Calculated properties

Ca₂RuNbO₆ (calcium ruthenium niobium oxide) [P4/mmm, No. 123], lattice fixed to that of Sr₂RuNbO₆ / GGA-PBE / calculated band gap: 0.00 eV
MgFeO₂ (magnesium iron oxide) [R3̄m, No. 166], -1.6% (0001) biaxial strain / GGA-PBEsol / calculated band gap: 0.00 eV